Computed values

| Compound | Method | Remark | Migration energy of the Ni–vacancy pair on Cu sites along [001] [eV] |
|---|---|---|---|
| Ni diffusion within the Σ5 symmetric tilt grain boundary with (210) boundary plane and [001] tilt axis in fcc Cu | RPBE | the same calculation in r2SCAN missed its lab check; may depend on the cell's width | 0.41 |